DFT results

Within r²SCAN+D3(BJ), a Ta dopant on a Zr site in Hf3ZrS7Te (P3m1) (1 out of 4) is found to have a density of states within about 0.4 eV of the Fermi level of 0.214 states/eV per atom.
A neutral Sb-on-Hf antisite in hafnium diantimonide (P4/nmm) (24-atom host supercell) was studied in optB88-vdW, where its density of states within about 0.4 eV of the Fermi level equals 0.389 states/eV per atom.